Computed values

We ran PBE0-1/3 on monoclinic Zn₂Mg₂PbSeTe₄ (Cm) and found that its calculated minimum vertical band gap is 3.112 eV. When orthorhombic SbSeI (Pnma) (+1.5% biaxial strain in the (001) plane) is calculated with rev-vdW-DF2, the calculated electronic band gap is 1.24 eV. Experimentally, unstrained SbSeI (Pnma) has an optical gap of 1.63 eV (optical absorption). We ran LDA on orthorhombic CuLa₃ (Imm2) (remark: doubtful: it includes the strain energy of another functional's geometry) and found that its energy relative to the Cmcm phase is 45.17 meV per atom. When FeSi2 (Cmce) (-1.5% biaxial strain in the (100) plane) is calculated with PET-MAD-S 1.6 (machine-learned potential), the strain energy Es is 7.058 meV per atom and the direction-averaged in-plane stress σip (positive for tension) is -6.864 GPa. We ran PBEsol on Fe2PtB2 (P4/mbm) and found that its longitudinal acoustic velocity (polycrystalline average) is 5.849 km s⁻¹, its polycrystalline transverse sound velocity is 2.915 km s⁻¹ and its Debye temperature from elastic wave velocities is 459.2 K. We ran PBEsol on orthorhombic Ni₃Pd₃Mn₂ (Pmmm) and found that its DOS near EF (about ±0.2 eV) is 0.964 states/eV per atom, its spin polarisation of the electronic states near the Fermi level is -7.00 %, its VRH shear modulus G is 88.76 GPa, its modulus of elasticity (Hill average) is 229.7 GPa, its max. atomic spin moment ms is 3.500 μB and its ν (Hill average) is 0.294. When trigonal U₃O₈ (P-31m) (+3.6% shear strain between [1-100] and [11-20]) is calculated with CHGNet 0.3.0 (machine-learned potential), the strain energy Es is 3.116 meV per atom and the shear component of the stress tensor is 2.026 GPa. We ran AM05 on tetragonal Al₄Ni₃Ag (P4/mmm) and found that its formation energy per atom is -0.48 eV per atom. We ran HSE06 on hexagonal Ni₅Mo (P-62m) (at 20 GPa) and found that its calculated electronic band gap is 0.00 eV. When tetragonal In₃Rh (P4₂/mnm) is calculated with MACE-MPA-0 (machine-learned potential), the formation energy per atom is -0.30 eV per atom. We ran PBEsol on RuIr2Co (Pmmm) (spins parallel) (remark: doubtful) and found that its magnetic moment per atom is 0.26 μB per atom. We ran GW (G0W0 from r²SCAN) on Bi2WO6 (C2/m) (-3% uniaxial strain along [010]) and found that its calculated electronic band gap is 3.15 eV.